With r2SCAN+rVV10//rev-vdW-DF2, we obtain for star-C4 adsorbed on Al-terminated Al3Ti(110) (star-C4: three bare carbon atoms around a fourth) (remark: the same calculation in rev-vdW-DF2 missed its lab check) a formation energy relative to CH4(g) and H2(g) of 8.24 eV.

With RPBE, we obtain for the D022 Al3Nb(112) / 7.3 Cl atoms per nm² / D022 Al3Nb(112) junction (written from bottom to top, close-packed rows parallel, upper lead a twin of the lower) (remark: the same calculation in r2SCAN missed its lab check; an idealized interface; a small or negative work is unsure) a work of separation at the weakest cut of 0.04 J/m^2.

Calculations on the aqueous oxidation of the Si-H bond of Si(GeH3)2(OH)-H (a cluster model of SiGe) by HO2⁻ (3 further explicit waters, etchant at 1 mol/L, multistep oxidation) with ωB97M-V/SMD//B3LYP-D4 (remark: this method missed its lab check; the change with temperature is unreliable; probably too high, as this functional overestimates saddles with a long O-O bond) yield a Gibbs free energy of activation ΔG‡ at 80 °C for the greatest climb from the reactants or any previously reached minimum of 71.6 kJ/mol and a common logarithm of the transition-state theory (TST) rate per bond per second in 1 molar etchant at 80 °C of 2.3.

With DFT (r2SCAN), we obtain for an O atom (bonded to 1 Ga and 2 Zn; 3.46 Å from the defect) at interstitial H (charge +1; as a hydroxyl; nearest metals Ga at 2.4 Å, Zn at 2.5 Å, Ga at 2.7 Å, Ga at 3.4 Å and Zn at 3.5 Å) in underdense amorphous InGaZnO4 of density 5.24 g/cm³ (remark: such values missed their lab check; a learned potential made the glass) a C_Q (e²qQ/h) of ¹⁷O of 5.02 MHz and a quadrupolar asymmetry of 0.10.

With DD-PBE0 on HSE06 geometries, we obtain for a B vacancy (V(B)) in hexagonal boron nitride (at the measured lattice, charge -1, spin 1, about D3h symmetry, nucleus: B with 3 N at 1.44 to 1.45 Å, 3.77 Å from the atom with the most spin, mean of 6 alike) a ¹¹B Fermi contact term A_iso of 2.39 MHz, a ¹¹B anisotropic hyperfine constant b (A∥ = a + 2b) of 0.45 MHz, a ¹¹B quadrupolar coupling constant CQ of 3.72 MHz and a net unpaired spin inside the atomic Voronoi polyhedron of 0.003 electrons.

With B2GP-PLYP-D3(BJ)//ωB97X-D3(BJ), we obtain for the gas-phase ion-pair formation e⁻ + Mg(NMe2) → Mg⁺ + NMe2⁻ + e⁻ (remark: not checked against measurements) a thermochemical onset at 0 K of 8.39 eV.

With ωB97M-V//ωB97X-D3(BJ), we obtain for gaseous YEt2 (name: diethylyttrium) (remark: not checked against measurements) an adiabatic electron affinity including structural rearrangement of the anion of 0.81 eV.

Calculations on the [WO(C6H6O7)(OH)2] species in an aqueous medium (distorted octahedral, singlet, ligand bound by 1 alcohol O and 2 carboxyl O, protonated at carboxyl O ×2; ligand, in any protonation state: citrate) with B3LYP-D4/C-PCM with no outer waters yield a highest vibrational wavenumber in the harmonic approximation of 3768 cm^-1.

With r2SCAN+rVV10, we obtain for a Cl atom (bonded to Ti of the surface) of reacted SiMe3Cl (split into C3H9Si (on Si and Ti) and Cl (on Ti)) on clean C54-TiSi2(001) (areal coverage of 0.64 per square nanometer) (remark: the thin slab distorts; the surface is metastable, as it has a lower form; other products may be lower) a Cl–Ti bond length to the surface of 2.28 Å and a z coordinate relative to the highest non-hydrogen atom of the slab without adsorbate of 2.4 Å.

With ωB97M-V//ωB97X-D3(BJ), we obtain for the breakup of free C2H5I⁻ (a cluster of weakly interacting fragments) into the C2H5⁻ anion and neutral I (parent molecule: iodoethane) (remark: not checked against measurements) an energy of dissociation at 0 K of 3.33 eV.

With ωB97M-V//ωB97X-D3(BJ), we obtain for the gas-phase dissociation InH2(SMe) → InH2 + SMe (remark: not checked against measurements) a bond dissociation energy (BDE) at 0 K of 3.10 eV.

With LAK ΔSCF on r2SCAN geometries, we obtain for a Zn atom (neighbours O at 1.88, 1.90 and 2.39 Å; H at 1.75 Å; nearest metal Zn at 2.70 Å; 1.75 Å from the defect) at an O vacancy holding one H (charge +1; as H on metal; the missing O was bonded to 2 In and 2 Zn; nearest metals In at 2.1 Å, Zn at 2.2 Å, In at 2.5 Å, Zn at 2.7 Å and Zn at 2.7 Å) in a-InZnO (In:Zn = 1:3) (remark: not checked against measurements; a learned potential made the glass; without the cell's charged background, about 0.2 eV higher per unit of positive charge) a Zn 2p binding energy relative to the average for zinc in the defect-free film of 1.06 eV.

With r2SCAN with HSE06 band edges, we obtain for a Cl-for-N substitution (Cl(N)) in orthorhombic tantalum(V) nitride (occupying 8f with 3 Ta neighbours averaging 2.01 Å, Cl at -1.58 eV and N at -1.02 eV relative to the elemental phases) (remark: not converged with the cell's size; not checked against measurements) a defect formation energy ΔHD,q (q = +2, EF = EV) of -2.08 eV and a ΔHf (EF = E_VBM + Eg/2) of 0.19 eV.

With r2SCAN+rVV10, we obtain for MoCl5 adsorbed on a full inhibitor layer of acetone (bound by acetone → C3H5O* + ½ H2; 4.6 per nm²), less one molecule per cell, on clean Mo(110) surface (lateral cell area: 1.54 nm²) (remark: the inhibitors move aside, over an unknown barrier) a minimum interatomic distance between Cl of the adsorbed molecule and Mo of the substrate surface of 2.44 Å, a closest Mo···Mo contact between the adsorbed molecule and the surface of 2.62 Å, a z(Mo, precursor) − z(top heavy atom, undisturbed layer) of -1.2 Å and a net Bader charge of the adsorbed molecule of -1.80 e.

Calculations on gaseous MoCl4(NEtMe) (name: tetrachloro(ethylmethylamido)molybdenum) with binary-encounter-Bethe (BEB) theory on Hartree-Fock orbitals with an ωB97M-V threshold (remark: not checked against measurements; its ionization threshold is unsure; Hartree-Fock's electronic state may differ from DFT's) yield a rate coefficient for ionization by electron impact (Maxwell–Boltzmann distribution, k_BT_e = 2 eV) of 5.2e-16 m³/s, a rate coefficient for ionization by electron impact (Maxwell–Boltzmann distribution, k_BT_e = 3 eV) of 4.6e-15 m³/s, a rate coefficient for ionization by electron impact (Maxwell–Boltzmann distribution, k_BT_e = 5 eV) of 3.2e-14 m³/s and a rate coefficient for ionization by electron impact (Maxwell–Boltzmann distribution, k_BT_e = 10 eV) of 1.7e-13 m³/s.

Calculations on the reaction Si-H* + MoO2Cl2 → Si-(MoO2Cl2·H)* on Si(100)-(2×1), with one OH and one H on each dimer, and every OH on the same side of the row (1.18 nm² cell) with r2SCAN+rVV10 (remark: not checked against measurements) yield an adsorbed-product state energy with respect to the isolated reactants of -0.83 eV.

Calculations on the gas-phase dissociative ionization e⁻ + BClI → BI⁺ + Cl + 2 e⁻ with ωB97M-V//ωB97X-D3(BJ) (remark: not checked against measurements) yield a thermochemical onset at 0 K of 12.95 eV.

Calculations on a free-standing (111) film of 5 cation layers cut from cubic P-43m HfO2 (with 2 × (O replaced by NH) on each face per 44 Å² cell) with one-shot HSE06 on r2SCAN+rVV10 orbitals and geometries (remark: not checked against measurements) yield an E(parent bulk) − E(monoclinic P21/c bulk) of 184.8 meV per cation.

With LC-ωPBE-D3(BJ)/SMD//B3LYP-D4 with no outer waters, we obtain for the aqueous conversion of [Fe(C3H2O4)(H2O)4] (octahedral, quintet, ligand bound by 2 carboxyl O) to [Fe(C3H2O4)(H2O)5] (octahedral, quintet, ligand bound by 1 carboxyl O) (balanced by liquid water; ligand, in any protonation state: malonate) (remark: not checked against measurements) a standard Gibbs energy change (ΔG°, 25 °C) of 27.3 kJ/mol.

Calculations on gaseous MeCp (name: methylcyclopentadienyl radical) with binary-encounter-Bethe (BEB) theory on Hartree-Fock orbitals with an ωB97M-V threshold (remark: not checked against measurements; its ionization threshold is unsure) yield a rate coefficient for ionization by electron impact (Maxwell–Boltzmann distribution, k_BT_e = 2 eV) of 5.6e-16 m³/s, a rate coefficient for ionization by electron impact (Maxwell–Boltzmann distribution, k_BT_e = 3 eV) of 3.5e-15 m³/s, a rate coefficient for ionization by electron impact (Maxwell–Boltzmann distribution, k_BT_e = 5 eV) of 1.9e-14 m³/s and a rate coefficient for ionization by electron impact (Maxwell–Boltzmann distribution, k_BT_e = 10 eV) of 9.4e-14 m³/s.

With r2SCAN ΔSCF on r2SCAN+rVV10 geometries, we obtain for an In atom (bonded to Ni of the surface) of reacted InCl3 (split into In (on Ni) and 3 × Cl (on Si)) on clean NiSi(010) (Pnma setting, b the shortest axis) (areal coverage of 0.89 per square nanometer) (remark: its lab check passed, but had no case like this; the thin slab distorts; the surface is metastable, as it has a lower form; its calibration, in a metal, may not carry over; other products may be lower) an In 3d5/2 core-level binding energy relative to EF (calibrated against one experimental peak) of 444.35 eV.

With PBEsol + Boltzmann transport with a constant mean free path, we obtain for Au5Ca [F-43m, cubic] (at the r2SCAN equilibrium geometry) (remark: the same calculation in r2SCAN missed its lab check) an ordinary low-field Hall coefficient RH at 295 K (negative for electrons) of -1.31 ×10⁻¹⁰ m³/C.

With RPBE//rev-vdW-DF2, we obtain for Ru–CH3CH bond cleavage in adsorbed Ru(CH3CH), giving Ru* + CH3CH*, on Ru(10-11) (remark: an earlier saddle may be higher) a forward activation barrier from the adsorbed reactant of 0.43 eV.

With rev-vdW-DF2, we obtain for CH3C(O)O/Ni(111) a smallest bond length between O of the adsorbate and Ni of the surface of 1.93 Å, a maximum C-H bond length within the adsorbate of 1.10 Å, an intramolecular C–C bond length of the adsorbed species of 1.50 Å and an adsorbate C–O bond length of 1.27 Å.

With hybrid DFT (HSE06), we obtain for Cu on Si's site in α-quartz SiO2 [P3221] (charge +1, spin 2, about C2 symmetry, nucleus: Cu with 4 O at 1.74 to 1.99 Å, part of the defect and with the most spin) (remark: transition-metal guests' couplings missed their lab check; a lower, rearranged state exists; much of the isotropic part may be the PAW potential's error; the orbital term is left out, and may be large) a ⁶³Cu isotropic hyperfine constant of -56.2 MHz.

Calculations on gaseous Si(OH)3(OCH2CH3) with ωB97X-D3(BJ) yield a μ_tot of 0.39 D.

With HSE06 on r2SCAN+rVV10 geometries, we obtain for Yb substituting for Al at the 180° domain wall on (21-30) in wurtzite AlN (IDB* with kinks 2.5 u.c. apart, migration step = shift of the existing kinks, q = 0, A_wall = 82 Å² per defect) (remark: not checked against measurements) an energy barrier for the DW to step through the point defect, easy direction of motion of 0.807 eV, an Ea for the wall step through the defect, harder direction of 0.834 eV, an overall migration barrier of the domain wall past the defect in the easier direction of 1.143 eV, an overall DW propagation barrier across the defect site (harder direction) of 1.160 eV and a domain-wall propagation barrier in the absence of the defect, at equal wall area of 1.011 eV.

Calculations on an In atom (bonded to 6 O; 3.84 Å from the defect) at interstitial H (charge +1; as a hydroxyl; nearest metals In at 2.6 Å, In at 2.7 Å, In at 2.7 Å, Ga at 2.9 Å and In at 3.0 Å) in In-Ga-Zn oxide (amorphous, 10:1:1 metal atomic ratio) with HSE06 on r2SCAN geometries (remark: such values missed their lab check, which had only other elements; a learned potential made the glass) yield an indium-115 quadrupolar coupling C_Q of 134 MHz.

With rev-vdW-DF2, we obtain for the reaction Al(CH3CH(CH2)CH3)(CH3O)* → Al(CH3CH(CH2)CH3)* + CH3O* on Al-terminated Al3Ta(110) (remark: this method puts whole depositions too far uphill) an energy of reaction with all species adsorbed separately of 0.61 eV.

With r2SCAN-D4//ωB97X-D3(BJ), we obtain for the gas-phase electron-impact dissociative ionization e + ZnCl2(C2H4) → ZnCl(C2H4)⁺ + Cl + 2e (remark: not checked against measurements) a thermochemical onset at 0 K of 11.09 eV.

Calculations on an intact O2 molecule in the interstitial space of amorphous In–Ga–Zn oxide (In/Ga/Zn = 3/2/1) (next to a cavity, relaxed structure at charge 0: triplet O2 bound to Zn through one O at 2.36 Å, second O not metal-bound, EF at CBM, vs. O2(g)) with HSE06 (relaxed in HSE06) (remark: a learned potential made the glass; not checked against measurements, and a related check on crystals missed; without dispersion; one site in one model) yield a formation energy of the defect in the 0 charge state of 1.29 eV, a formation energy of the defect in the -1 charge state of 0.68 eV and a formation energy of the defect in the -2 charge state of 0.11 eV.

Calculations on the ligand transfer F* + HI → I* + HF, which hands I to a top Ga atom (originally bonded to 3 F and 2 O) on surface-fluorinated β-Ga2O3(010), 11.6 F nm⁻² (lateral cell area of 1.37 nm²) with r2SCAN+rVV10 (remark: this method missed its lab check on barriers; a higher saddle may lie on the way; the ligand ends on another atom; the saddle covers only a later part of the step; the saddle may be that of another motion; the surface is metastable, as it has a lower form) yield an effective activation energy Ea,eff (largest uphill climb from any state to a later one, desorption included) of 0.79 eV.